Computed values

NbVN2 in Imm2, +1.2% uniaxial strain along [001]; PBEsol+DMFT; maximum dynamically screened moment of a d shell in the paramagnetic state 0.078 μB; largest instantaneous d-shell moment m_inst 1.668 μB; mass enhancement factor 1.199
HfTa2NbC4 in Pmmm; PBEsol+DMFT; maximum dynamically screened moment of a d shell in the paramagnetic state 0.076 μB; largest instantaneous d-shell moment m_inst 1.655 μB; mass enhancement factor 1.018
TiTaNbIr in F-43m, -1% biaxial strain in the (001) plane; PBEsol+DMFT; maximum dynamically screened moment of a d shell in the paramagnetic state 0.179 μB; largest instantaneous d-shell moment m_inst 1.725 μB; mass enhancement factor 1.099
CdCo2P2 in I4/mmm; PBEsol+DMFT; maximum dynamically screened moment of a d shell in the paramagnetic state 0.197 μB; largest instantaneous d-shell moment m_inst 1.358 μB; mass enhancement factor 1.364